Computed values

The sulfur-vacancy pair (S_As–v_In) in CuAu-I ordered In0.5Ga0.5As (In and Ga in alternate (001) planes (the real alloy is mostly random), charge -2, Cs symmetry) was studied in HSE06 at r2SCAN's lattice, where its mean distance from S to 2 Ga neighbours (for the defect's S, 64-site cell, one k-point) equals 2.406 Å.